optB88-vdW//r2SCAN+rVV10 run on a-SiO₂ (4.1 OH/nm²), reaction [C2H2N3]* + MoO2Cl2 → Cl* + [C2H2N3]MoO2Cl at a full inhibitor layer of 1,2,4-triazole (bound by triazole + OH* → C2H2N3* + H2O; 3.4 per nm²), 1.45 nm² surface unit cell (remark: not checked against measurements; one patch of a glass that a learned potential made; the slab has a lower form) finished: energy of the adsorbed products relative to the separated reactants = -0.36 eV, reaction energy to the fully separated products, referenced to the separated reactants = 0.52 eV
ωB97M-V//r2SCAN+rVV10 run on Si(100)-(2×1), with one OH and one H on each dimer, and every OH on the same side of the row, reaction O-H* + SiMe3(NMe2) → O-SiMe3* + HNMe2 (SiMe3(NMe2) = (dimethylamino)trimethylsilane), 1.18 nm² cell (remark: not checked against measurements) finished: energy of the adsorbed products relative to the separated reactants = -1.33 eV, reaction energy to the fully separated products, referenced to the separated reactants = -0.99 eV, byproduct desorption energy, E_des = 0.34 eV